Computed values

Sc3ZnO (Pm-3m) / r²SCAN / r2SCAN electron-phonon resistivity at 300 K in the lowest-resistivity direction 23.69 μΩ-cm / resistivity anisotropy ρ_max/ρ_min (r2SCAN) 1 / phonon-limited electrical resistivity at 77 K from the Ziman formula 2.24 μΩ-cm / phonon-limited temperature coefficient of resistivity α (r2SCAN, 300 K) 0.41 % per K / electron transport lifetime τtr at 300 K (Drude model, r2SCAN) 22.6 fs / unscreened plasma frequency ωp from the r²SCAN functional 3.02 eV
SrPd₂Ge (P6₃/mmc) / r²SCAN / density 7.12 g/cc / energy relative to competing phases 42 meV per atom / cohesion energy 4.16 eV per atom / D(EF) 0.49 per eV per atom
NiPdAs₄ (P2₁/c) / r2SCAN+rVV10 / heat of formation -0.31 eV per atom
Mg₃OsH₈ (C2) / HSE06 / calculated Eg (direct) 5.22 eV
NH₄BF₄ (P4̄) / r2SCAN+rVV10 / net magnetization 0.00 Bohr magnetons per atom
TiCu₄Au (F4̄3m) / r²SCAN / heat of formation -0.15 eV per atom
Zn₃PF₃ (I4mm) / HSE06 / calculated Eg (direct) 3.91 eV
Na₂Ge₃P₃ (C2/m) / Boltzmann equation in r2SCAN / direction-averaged lattice contribution to the thermal conductivity at 300 K from Boltzmann transport theory at the r2SCAN level 1.62 W/mK